formula  system  theory  BE(Cu 2p3/2) relative to the Fermi edge with single-line experimental calibration [eV]  Cu 2p3/2 BE shift from the substrate signal [eV]
Cu(100), with half a layer of Cl in fourfold hollows (c(2×2))  surface Cu atom (bonded to 2 Cl and 8 Cu; 1.7 Å below the surface's top heavy atom; one of 16 alike)  PBEsol ΔSCF on r2SCAN+rVV10 geometries  932.46  -0.35